Computed values

ωB97M-V/SMD//B3LYP-D4 run on aqueous-phase scission of the indium–oxygen bond in In(OH)F(H2O)-OIn(OH)2(H2O) (a molecular model for In2O3) by H2O2 (whose oxygen–oxygen bond stays intact), 3 further explicit waters, etchant at 1 mol/L, an alternative to the lowest path found, a path on which the metal first binds the new group (remark: this method missed its lab check; the metal has fewer neighbors than in many solids, so may react far more easily than its film; the metal may hold too few waters; ωB97M-V's barriers on metals are below measured ones; forms with a further bridge, which can be much lower, were left out) finished: maximum Gibbs energy rise from the reactants or any minimum to a later transition state at 25 °C = 56.4 kJ mol⁻¹
r2SCAN-D4/SMD//B3LYP-D4 run on the aqueous oxidation of the Si-Ge bond of SiH(GeH3)2-GeH3 (a cluster model of SiGe) by peracetic acid, 3 further explicit waters, etchant at 1 mol/L, multistep oxidation (remark: this method missed its lab check; ωB97M-V's barriers for Ge and SiGe are far above those from measured etch rates) finished: maximum Gibbs energy rise from the reactants or any minimum to a later transition state at 25 °C = 83.9 kJ mol⁻¹, log₁₀(k_TST/s⁻¹) per bond (25 °C, [etchant] = 1 M) = -1.9
ωB97M-V/SMD//B3LYP-D4 run on GeH(SiH3)(OH)-H + H2O2 reaction (aqueous Ge-H oxidation, cluster model of SiGe), 3 further explicit waters, etchant at 1 mol/L, one-step oxidation (remark: this method missed its lab check; B3LYP-D4 and ωB97M-V disagree, so the saddle may be misplaced; probably too high, as this functional overestimates saddles with a long O-O bond; ωB97M-V's barriers for Ge and SiGe are far above those from measured etch rates) finished: maximum Gibbs energy rise from the reactants or any minimum to a later transition state at 25 °C = 162.2 kJ mol⁻¹, log₁₀(k_TST/s⁻¹) per bond (25 °C, [etchant] = 1 M) = -15.6, log10 k_Eyring (second order, per bond, k in L mol⁻¹ s⁻¹, dilute limit, 25 °C) = -15.6
DLPNO-CCSD(T)/CBS//B3LYP-D4 plus ωB97M-V/SMD solvation run on aqueous reaction Si(NHSiH3)2(NH2)-NH2 + HF2⁻ (Si–N scission, SiN_x cluster model), 3 further explicit waters, etchant at 1 mol/L, an alternative to the lowest path found, associative path (remark: this method missed its lab check; ωB97M-V's Si-N barriers are far below those from measured etch rates) finished: maximum Gibbs energy rise from the reactants or any minimum to a later transition state at 25 °C = 44.1 kJ mol⁻¹
DLPNO-CCSD(T)/CBS//B3LYP-D4 plus ωB97M-V/SMD solvation run on the aqueous cleavage of the Ge-Si bond of GeH2(SiH3)-SiH3 (a cluster model of SiGe) by OH⁻, 3 further explicit waters, etchant at 1 mol/L, direct path with no adduct (remark: this method missed its lab check; ωB97M-V's barriers for Ge and SiGe are far above those from measured etch rates) finished: maximum Gibbs energy rise from the reactants or any minimum to a later transition state at 25 °C = 127.1 kJ mol⁻¹, log₁₀(k_TST/s⁻¹) per bond (25 °C, [etchant] = 1 M) = -9.5
ωB97M-V/SMD//B3LYP-D4 run on aqueous cleavage of the Si-Si bond of Si(OH)3-SiH2BH3⁻ (a cluster model of boron-doped silicon) by F⁻, 3 further explicit waters, etchant at 1 mol/L, associative path (remark: this method missed its lab check; continuum solvation is poor at so high a charge) finished: maximum Gibbs energy rise from the reactants or any minimum to a later transition state at 25 °C = 114.2 kJ mol⁻¹, log₁₀(k_TST/s⁻¹) per bond (25 °C, [etchant] = 1 M) = -7.2, log10 k_Eyring (second order, per bond, k in L mol⁻¹ s⁻¹, dilute limit, 25 °C) = -7.2
LC-ωPBE-D3(BJ)/SMD//B3LYP-D4 run on the aqueous cleavage of the Si-Si bond of Si(OH)3-SiH3 (a cluster model of silicon) by HF, 2 further explicit waters, etchant at 1 mol/L, associative path (remark: this method missed its lab check) finished: maximum Gibbs energy rise from the reactants or any minimum to a later transition state at 25 °C = 105.2 kJ mol⁻¹, log₁₀(k_TST/s⁻¹) per bond (25 °C, [etchant] = 1 M) = -5.6
ωB97M-V/SMD//B3LYP-D4 run on the aqueous cleavage of the Y-O bond of Y(OH)2(H2O)-OY(OH)2(H2O) (a cluster model of Y2O3) by HF with H3O⁺, 3 further explicit waters, etchant at 1 mol/L, its parts already together, an alternative to the lowest path found, a path on which the metal first binds the new group (remark: this method missed its lab check; the metal has fewer neighbors than in many solids, so may react far more easily than its film; the metal may hold too few waters; ωB97M-V's barriers on metals are below measured ones; forms with a further bridge, which can be much lower, were left out) finished: maximum Gibbs energy rise from the reactants or any minimum to a later transition state at 25 °C = 42.1 kJ mol⁻¹
ωB97M-V/C-PCM//B3LYP-D4 run on the aqueous cleavage of the Si-N bond of Si(NHSiH3)2(OH)-NHSiH3 (a cluster model of silicon nitride) by HCl, 3 further explicit waters, etchant at 1 mol/L, its parts already together, associative path (remark: this method missed its lab check; ωB97M-V's Si-N barriers are far below those from measured etch rates) finished: maximum Gibbs energy rise from the reactants or any minimum to a later transition state at 25 °C = 44.3 kJ mol⁻¹, log₁₀(k_TST/s⁻¹) per bond (25 °C, [preassociated etchant] = 1 M) = 5.0
PBE0-D3(BJ)/SMD//B3LYP-D4 run on aqueous cleavage of the Si-O bond of Si(SiH3)3-OH (a cluster model of silicon) by HF with H3O⁺, 3 further explicit waters, etchant at 1 mol/L, its parts already together, direct path with no adduct (remark: this method missed its lab check) finished: maximum Gibbs energy rise from the reactants or any minimum to a later transition state at 25 °C = 54.2 kJ mol⁻¹, log₁₀(k_TST/s⁻¹) per bond (25 °C, [preassociated etchant] = 1 M) = 3.3
ωB97M-V/C-PCM//B3LYP-D4 run on splitting of the Si-H bond of the SiGe model compound Si(GeH3)(SiH3)(OH)-H by the F⁻ anion in water, 3 further explicit waters, etchant at 1 mol/L, associative path (remark: this method missed its lab check) finished: maximum Gibbs energy rise from the reactants or any minimum to a later transition state at 25 °C = 75.1 kJ mol⁻¹, log₁₀(k_TST/s⁻¹) per bond (25 °C, [etchant] = 1 M) = -0.4
ωB97M-V/C-PCM//B3LYP-D4 run on H3O⁺-assisted cleavage of the Si–N bond of Si(NHSiH3)(OH)2-NHSiH3 (a Si3N4 model cluster) by HF in water, 3 further explicit waters, etchant at 1 mol/L, its parts already together, an alternative to the lowest path found, associative path (remark: this method missed its lab check; rough, as a constrained structure stands in for a saddle; ωB97M-V's Si-N barriers are far below those from measured etch rates) finished: maximum Gibbs energy rise from the reactants or any minimum to a later transition state at 25 °C = 38.5 kJ mol⁻¹
DLPNO-CCSD(T)/CBS//B3LYP-D4 plus ωB97M-V/SMD solvation run on silicon–carbon bond scission by the OH⁻ ion in water for SiC or SiCO modeled as the cluster SiF3-CH2SiH3, 3 further explicit waters, etchant at 1 mol/L, associative path (remark: this method missed its lab check) finished: maximum Gibbs energy rise from the reactants or any minimum to a later transition state at 25 °C = 145.6 kJ mol⁻¹, log₁₀(k_TST/s⁻¹) per bond (25 °C, [etchant] = 1 M) = -12.7
ωB97M-V/C-PCM//B3LYP-D4 run on aqueous oxidation of the Si-Si bond of SiH(GeH3)2-SiH3 (a cluster model of SiGe) by HO2⁻, 3 further explicit waters, etchant at 1 mol/L, an alternative to the lowest path found, multistep oxidation (remark: this method missed its lab check) finished: maximum Gibbs energy rise from the reactants or any minimum to a later transition state at 25 °C = 47.4 kJ mol⁻¹
LC-ωPBE-D3(BJ)/SMD//B3LYP-D4 run on Si–O bond cleavage in Si(OSiH3)3-OSiH3 (a cluster model of SiO2) by HF together with H3O⁺ in aqueous solution, 3 further explicit waters, etchant at 1 mol/L, its parts already together, associative path (remark: this method missed its lab check) finished: maximum Gibbs energy rise from the reactants or any minimum to a later transition state at 25 °C = 78.0 kJ mol⁻¹, log₁₀(k_TST/s⁻¹) per bond (25 °C, [preassociated etchant] = 1 M) = -0.9
ωB97M-V/SMD//B3LYP-D4 run on Si–Si bond cleavage in Si(SiH3)2(OH)-SiH3 (a cluster model of silicon) via acid hydrolysis with aqueous H3O⁺, 3 further explicit waters, etchant at 1 mol/L, direct path with no adduct (remark: this method missed its lab check; probably too high, as the hydronium must stay beside the bond) finished: maximum Gibbs energy rise from the reactants or any minimum to a later transition state at 25 °C = 160.5 kJ mol⁻¹, log₁₀(k_TST/s⁻¹) per bond (25 °C, [etchant] = 1 M) = -15.3, log10 k_Eyring (second order, per bond, k in L mol⁻¹ s⁻¹, dilute limit, 25 °C) = -15.3
PBE0-D3(BJ)/SMD//B3LYP-D4 run on Ga–O bond cleavage in the gallium silicate cluster model Ga(OH)2(H2O)–OSi(OH)3 by HF with H3O⁺ in aqueous solution, 3 further explicit waters, etchant at 1 mol/L, its parts already together, a path on which the metal first binds the new group (remark: this method missed its lab check; the metal has fewer neighbors than in many solids, so may react far more easily than its film; the metal may hold too few waters; ωB97M-V's barriers on metals are below measured ones; forms with a further bridge, which can be much lower, were left out) finished: maximum Gibbs energy rise from the reactants or any minimum to a later transition state at 25 °C = 36.3 kJ mol⁻¹, log₁₀(k_TST/s⁻¹) per bond (25 °C, [preassociated etchant] = 1 M) = 6.4
ωB97M-V/C-PCM//B3LYP-D4 run on Ga–P bond cleavage in GaCl2(H2O)-PH2 (a cluster model of GaP) by HCl in aqueous solution, 3 further explicit waters, etchant at 1 mol/L, its parts already together, a path on which the metal first binds the new group (remark: this method missed its lab check; the metal has fewer neighbors than in many solids, so may react far more easily than its film; the metal may hold too few waters; ωB97M-V's barriers on metals are below measured ones) finished: maximum Gibbs energy rise from the reactants or any minimum to a later transition state at 25 °C = 35.0 kJ mol⁻¹, log₁₀(k_TST/s⁻¹) per bond (25 °C, [preassociated etchant] = 1 M) = 6.7
ωB97M-V/SMD//B3LYP-D4 run on water-induced Si–H bond rupture in Si(GeH3)(SiH3)2–H, a cluster model for SiGe, in aqueous solution, 3 further explicit waters, in pure water, associative path (remark: this method missed its lab check) finished: maximum Gibbs energy rise from the reactants or any minimum to a later transition state at 25 °C = 141.3 kJ mol⁻¹, log10 of the pseudo-first-order Eyring rate constant per bond in s⁻¹ at 25 °C in pure water = -12.0
PBE0-D3(BJ)/SMD//B3LYP-D4 run on aqueous reaction Si(NH2)2(OH)-NHSiH3 + H2PO4⁻ (Si–N scission, SiN_x cluster model), 3 further explicit waters, etchant at 1 mol/L, associative path (remark: this method missed its lab check; ωB97M-V's Si-N barriers are far below those from measured etch rates) finished: maximum Gibbs energy rise from the reactants or any minimum to a later transition state at 25 °C = 36.5 kJ mol⁻¹, log₁₀(k_TST/s⁻¹) per bond (25 °C, [etchant] = 1 M) = 6.4
PBE0-D3(BJ)/SMD//B3LYP-D4 run on Si nitride Si-N scission by HF (Si(NH2)2F-NHSiH3 cluster, aqueous phase), 1 further explicit water, etchant at 1 mol/L, an alternative to the lowest path found, associative path (remark: this method missed its lab check; ωB97M-V's Si-N barriers are far below those from measured etch rates) finished: maximum Gibbs energy rise from the reactants or any minimum to a later transition state at 25 °C = 87.9 kJ mol⁻¹
ωB97M-V/C-PCM//B3LYP-D4 run on reaction of SiH(SiH3)2-SiH3 with H2O2/HF in water (Si-Si bond oxidation, silicon cluster model), 3 further explicit waters, etchant at 1 mol/L, its parts already together, an alternative to the lowest path found, one-step oxidation (remark: this method missed its lab check) finished: maximum Gibbs energy rise from the reactants or any minimum to a later transition state at 25 °C = 139.4 kJ mol⁻¹
ωB97M-V/C-PCM//B3LYP-D4 run on Si nitride Si-N scission by HF (Si(NH2)F2-N(SiH3)2 cluster, aqueous phase), 3 further explicit waters, etchant at 1 mol/L, an alternative to the lowest path found, associative path (remark: this method missed its lab check; ωB97M-V's Si-N barriers are far below those from measured etch rates) finished: maximum Gibbs energy rise from the reactants or any minimum to a later transition state at 25 °C = 39.2 kJ mol⁻¹
r2SCAN-D4/SMD//B3LYP-D4 run on aqueous reaction Si(NH2)3-N(SiH3)2 + OH⁻ (Si–N scission, SiN_x cluster model), 3 further explicit waters, etchant at 1 mol/L, associative path (remark: this method missed its lab check; ωB97M-V's Si-N barriers are far below those from measured etch rates) finished: maximum Gibbs energy rise from the reactants or any minimum to a later transition state at 25 °C = 58.4 kJ mol⁻¹, log₁₀(k_TST/s⁻¹) per bond (25 °C, [etchant] = 1 M) = 2.6